Nb-Rh compound NbRh$_{3}$ (Pm$\bar{3}$m, cubic), r²SCAN geometry by HSE06 + Boltzmann transport with a constant mean free path (remark: not checked against measurements) -> transverse orbital magnetoresistance Δρ/ρ at Bλ = 100 T nm (averaged over three axes) 0.28 %, transverse orbital magnetoresistance Δρ/ρ at Bλ = 1000 T nm (averaged over three axes) 21 %, orbital Δρ$_{∥}$/ρ$_{0}$ averaged over three axes at Bℓ = 100 T·nm 0.019 %, orbital Δρ$_{∥}$/ρ$_{0}$ averaged over three axes at Bℓ = 1000 T·nm 0.35 %
La-Zn-Sn compound LaZnSn (P6$_{3}$/mmc, hexagonal), r²SCAN geometry by HSE06 + Boltzmann transport with a constant mean free path (remark: not checked against measurements) -> transverse orbital magnetoresistance Δρ/ρ at Bλ = 100 T nm (averaged over three axes) 1.4 %, transverse orbital magnetoresistance Δρ/ρ at Bλ = 1000 T nm (averaged over three axes) 72 %, orbital Δρ$_{∥}$/ρ$_{0}$ averaged over three axes at Bℓ = 100 T·nm 0.17 %, orbital Δρ$_{∥}$/ρ$_{0}$ averaged over three axes at Bℓ = 1000 T·nm 6.2 %
CsRh$_{2}$As$_{2}$ (cesium rhodium arsenide) (I4/mmm, tetragonal), r²SCAN geometry by LAK + Boltzmann transport with a constant mean free path (remark: not checked against measurements) -> transverse orbital magnetoresistance Δρ/ρ at Bλ = 100 T nm (averaged over three axes) 1.3 %, transverse orbital magnetoresistance Δρ/ρ at Bλ = 1000 T nm (averaged over three axes) 37 %, orbital Δρ$_{∥}$/ρ$_{0}$ averaged over three axes at Bℓ = 100 T·nm 0.24 %, orbital Δρ$_{∥}$/ρ$_{0}$ averaged over three axes at Bℓ = 1000 T·nm 11 %
YAl$_{2}$Ge$_{2}$ (yttrium aluminum germanide) (P$\bar{3}$m1, trigonal), r²SCAN geometry by r²SCAN + Boltzmann transport with a constant mean free path (remark: not checked against measurements) -> transverse orbital magnetoresistance Δρ/ρ at Bλ = 100 T nm (averaged over three axes) 0.74 %, transverse orbital magnetoresistance Δρ/ρ at Bλ = 1000 T nm (averaged over three axes) 25 %, orbital Δρ$_{∥}$/ρ$_{0}$ averaged over three axes at Bℓ = 100 T·nm 0.57 %, orbital Δρ$_{∥}$/ρ$_{0}$ averaged over three axes at Bℓ = 1000 T·nm 25 %
Ti$_{6}$Si$_{2}$B (P$\bar{6}$2m, hexagonal), r²SCAN geometry by LAK + Boltzmann transport with a constant mean free path (remark: not checked against measurements) -> transverse orbital magnetoresistance Δρ/ρ at Bλ = 100 T nm (averaged over three axes) 0.47 %, transverse orbital magnetoresistance Δρ/ρ at Bλ = 1000 T nm (averaged over three axes) 25 %, orbital Δρ$_{∥}$/ρ$_{0}$ averaged over three axes at Bℓ = 100 T·nm 0.24 %, orbital Δρ$_{∥}$/ρ$_{0}$ averaged over three axes at Bℓ = 1000 T·nm 12 %
CsCl-type CaHg (Pm$\bar{3}$m, cubic), r²SCAN geometry by HSE06 + Boltzmann transport with a constant mean free path (remark: not checked against measurements) -> transverse orbital magnetoresistance Δρ/ρ at Bλ = 100 T nm (averaged over three axes) 1.6 %, transverse orbital magnetoresistance Δρ/ρ at Bλ = 1000 T nm (averaged over three axes) 31 %, orbital Δρ$_{∥}$/ρ$_{0}$ averaged over three axes at Bℓ = 100 T·nm 0.33 %, orbital Δρ$_{∥}$/ρ$_{0}$ averaged over three axes at Bℓ = 1000 T·nm 5.3 %
cubic perovskite BaNbO$_{3}$, r²SCAN geometry by HSE06 + Boltzmann transport with a constant mean free path (remark: not checked against measurements) -> transverse orbital magnetoresistance Δρ/ρ at Bλ = 100 T nm (averaged over three axes) 0.42 %, transverse orbital magnetoresistance Δρ/ρ at Bλ = 1000 T nm (averaged over three axes) 13 %, orbital Δρ$_{∥}$/ρ$_{0}$ averaged over three axes at Bℓ = 100 T·nm 0.18 %, orbital Δρ$_{∥}$/ρ$_{0}$ averaged over three axes at Bℓ = 1000 T·nm 2.3 %
Ba-Cd compound BaCd$_{11}$ (I4$_{1}$/amd, tetragonal), r²SCAN geometry by PBEsol + Boltzmann transport with a constant mean free path (remark: not checked against measurements) -> transverse orbital magnetoresistance Δρ/ρ at Bλ = 100 T nm (averaged over three axes) 5.3 %, transverse orbital magnetoresistance Δρ/ρ at Bλ = 1000 T nm (averaged over three axes) 79 %, orbital Δρ$_{∥}$/ρ$_{0}$ averaged over three axes at Bℓ = 100 T·nm 2.7 %, orbital Δρ$_{∥}$/ρ$_{0}$ averaged over three axes at Bℓ = 1000 T·nm 26 %